Simulation summary

Compound  Case  Functional  Remark  Result
Si–Si bond oxidation in Si(SiH3)(OH)2-SiH3 (Si cluster model) by aqueous HO2⁻  stepwise oxidative pathway, 1 M etchant, 6 added explicit waters  ωB97M-V/SMD//B3LYP-D4  this method missed its lab check  Gibbs energy barrier at 25 °C (largest rise from the reactants or any minimum reached first) 33.4 kJ/mol; log10 of the Eyring rate per bond in s⁻¹ (25 °C, 1 mol/L of etchant) 6.9; log10 of the second-order Eyring rate constant per bond in L mol⁻¹ s⁻¹ (25 °C, dilute limit) 9.9
the aqueous cleavage of the In-O bond of InCl2(H2O)-OIn(OH)2(H2O) (a cluster model of In2O3) by water  3 further explicit waters, in pure water, hydrolysis  PBE0-D3(BJ)/SMD//B3LYP-D4  this method missed its lab check; the metal has fewer neighbors than in many solids, so may react far more easily than its film; the metal may hold too few waters; ωB97M-V's barriers on metals are below measured ones; forms with a further bridge, which can be much lower, were left out  Gibbs energy barrier at 25 °C (largest rise from the reactants or any minimum reached first) 39.6 kJ/mol; log10 of the Eyring rate per bond in s⁻¹ (25 °C, in pure water) 5.8
aqueous oxidation of the Si-H bond of SiH2(CH3)-H (a cluster model of hydrogen-rich SiC or SiCO) by H2O2  alternative path (not the lowest found) via multi-step oxidation, 3 extra explicit waters, 1 M etchant  r²SCAN-D4/SMD//B3LYP-D4  this method missed its lab check  Gibbs energy barrier at 25 °C (largest rise from the reactants or any minimum reached first) 111.1 kJ/mol
aqueous cleavage of the Si-O bond of SiF-O at a bridgehead of the cage Si(OSiH2O)3SiH (a cluster model of SiO2) by H3PO4  microsolvated by 3 extra waters, 1 mol/L etchant, associative route  r²SCAN-D4/SMD//B3LYP-D4  this method missed its lab check  Gibbs energy barrier at 25 °C (largest rise from the reactants or any minimum reached first) 57.8 kJ/mol; log10 of the Eyring rate per bond in s⁻¹ (25 °C, 1 mol/L of etchant) 2.7